Calculated properties

Within r2SCAN, BeF2 (P6222) is found to have a relative energy vs. the P3121 polymorph of 8.39 meV per atom.
Within non-SCC DFTB (tight binding), beta-cristobalite SiO2 (No. 122) is found to have a relative energy vs. the P3121 polymorph of 1.14 meV per atom.